When N_O in amorphous In-Ga-Zn-O (In:Ga:Zn = 3:1:1) (former O site (originally Zn/Zn/In/Zn neighbors at 1.96/2.06/2.08/2.14 Å), EF at CB edge, vs. 1/2 N2 and 1/2 O2) is calculated with r2SCAN meta-GGA (remark: a learned potential made the glass; not checked against measurements, and a related check on crystals missed; a single hole may be bound too weakly; one site in one model), the formation energy of the defect in the 0 charge state is 4.27 eV.

When h-BN-like Ga0.75Sc0.25N with 8.33% Y substitution on the cation sublattice, layers constrained to be planar (zero external stress, random alloy modelled by one Ga32Sc12Y4N48 SQS) is calculated with HSE06 on r2SCAN+rVV10 geometries (remark: not checked against measurements), the valence band top measured from that of the wurtzite phase, using anion alignment is 0.80 eV and the LUMO level relative to the wurtzite phase's LUMO, aligned at the anions is -0.12 eV.

We ran DFT-LDA on wurtzite AlN co-doped with Sr (12.5% of cation sites) and Ge (12.5% of cation sites) (zero external stress, random alloy modelled by one Al36Sr6Ge6N48 SQS) (remark: the same calculation in r2SCAN+rVV10 missed its lab check) and found that its in-plane optical dielectric constant (perpendicular to c) is 5.12 and its ε∞ (E ∥ c) is 5.21.

We ran binary-encounter-Bethe (BEB) theory on Hartree-Fock orbitals with an ωB97M-V threshold on gaseous C2N2 (name: cyanogen) (remark: not checked against measurements) and found that its total electron impact ionisation cross-section at 200 eV is 4.60 Å², its total electron impact ionisation cross-section at 500 eV is 2.82 Å² and its total electron impact ionisation cross-section at 1000 eV is 1.74 Å².

When the aqueous cleavage of the Al-O bond of Al(OH)F(H2O)-OAl(OH)2(H2O) (a cluster model of Al2O3) by F⁻ (3 further explicit waters, etchant at 1 mol/L, a path on which the metal first binds the new group) is calculated with PBE0-D3(BJ)/SMD//B3LYP-D4 (remark: this method missed its lab check; includes the metal's uptake of water; the metal may hold too few waters; forms with a further bridge, which can be much lower, were left out), the free energy of the pre-reaction complex with respect to the isolated reactants at 25 °C is -10.1 kJ/mol, the Gibbs free energy of the first transition state (Al-F bond formation and H transfer) relative to the separated reactants at 25 °C is 3.5 kJ/mol, the Gibbs free energy of the intermediate (bond intact, new non-water ligand on the metal) relative to the separated reactants at 25 °C is -43.0 kJ/mol, the Gibbs free energy of TS2 (Al–O bond cleavage) relative to the separated reactants at 25 °C is -14.8 kJ/mol and the ΔG of the product complex vs. separated reactants (25 °C) is -30.8 kJ/mol.

We ran ωB97X-D3(BJ) on the transition state of the gas-phase oxidative addition Ru(C2H5)Cp(CO) + NH3 → RuH(C2H5)(NH2)Cp(CO) (singlet reaction channel) and found that its length of the N-H bond being cleaved is 1.60 Å, its MBO of the breaking N–H bond is 0.30, its length of the developing ruthenium–nitrogen bond is 2.13 Å, its Ru–N Mayer bond order (forming bond) is 0.63, its length of the developing ruthenium–hydrogen bond is 1.58 Å and its Ru–H Mayer bond order (forming bond) is 0.59.

We ran transition-state theory on rev-vdW-DF2//r2SCAN+rVV10 on the reaction OH* + pyrrole → NC4H4* + H2O on amorphous SiO2 film surface with an areal OH density of 4.1/nm² (at a gas pressure of 10 Pa, in a 1.45 nm² simulation cell) (remark: this method missed its lab check on sticking probabilities; an approximate top, which may be no true saddle; one patch of a glass that a learned potential made; the adsorbed and transition states count from slightly different forms of the surface; the slab has a lower form) and found that its Arrhenius activation energy Ea with the adsorbed state as initial state, T = 250 °C is 1.56 eV and its log10 of the surface reaction rate constant relative to the adsorbed state, k in s⁻¹, T = 250 °C is -3.4.

When the gas-phase reaction Ru(cymene) + Si(NH2)4 → RuH(NHSi(NH2)3)(cymene) (second reactant: a molecular model of an amino group; surface modeled: silicon nitride; cymene: p-cymene) is calculated with PW6B95-D3(BJ)//ωB97X-D3(BJ) (ωB97X-V for some structures) (remark: not checked against measurements; the new group bends back onto the metal, which a surface may not allow), the ΔH_rxn at 298 K is -201.6 kJ/mol.